Computed values

With DFT (r2SCAN), we obtain for La7Ru2Ag2 (space group #44) an electron occupation of the 5d subshell per lanthanum atom of 2.2, a La 5d-band center vs. E_F (occupied states) of -1.54 eV, an electron occupation of the 4f subshell per lanthanum atom of 0.2, a La 4f-band center vs. E_F (occupied states) of -1.46 eV, an electron occupation of the 4d subshell per ruthenium atom of 7.4 and a Ru 4d-band center vs. E_F (occupied states) of -1.99 eV.
Calculations on CeGdCu2O2S2 (space group P4mm) with r2SCAN shifted to the HSE06 gap yield a calculated absorption onset energy minus bandgap of 0.19 eV, an E_onset (direct absorption, α = 10/μm) of 4.51 eV, an α_direct at λ = 589 nm of 0.00 per μm and an ideal solar cell efficiency for a 0.5 μm thick absorber with direct absorption only of 7.1 %.
With DFT (r2SCAN), we obtain for AgSeF6 (space group #225) a bulk elastic modulus of 50 GPa.
Calculations on Cs4SnS4 (space group #137) with r2SCAN+rVV10 yield a volume of 38 Å3/atom.
With r2SCAN+rVV10, we obtain for C6H11N15O6 (space group #2) a ΔE_hull of 493 meV per atom, a cohesive energy per atom of 4.28 eV/atom and a crystal density of 1.79 g/cm3.
With DFT (r2SCAN), we obtain for La2PdZnAs2O2 (space group #115) a nearest-neighbour La–O distance of 2.38 Å, a nearest-neighbour Pd–As distance of 2.54 Å and a nearest-neighbour Zn–As distance of 2.54 Å.
Calculations on CsCuC2 (space group #131) with DFT (r2SCAN) yield an electron occupation of the 5p subshell per cesium atom of 6.0, a mean energy of the filled cesium 5p states measured from the valence band edge of -7.93 eV, an electron occupation of the 3d subshell per copper atom of 9.6, a mean energy of the filled copper 3d states measured from the valence band edge of -1.39 eV, an electron occupation of the 2p subshell per carbon atom of 3.3 and a mean energy of the filled carbon 2p states measured from the valence band edge of -2.81 eV.
Calculations on C10H14F6N2O4V2 (space group #2) with r2SCAN+rVV10 yield a valence band edge splitting ΔE_v between spin channels of 2.72 eV and an energy separation between the spin-up and spin-down conduction band minima of 0.00 eV.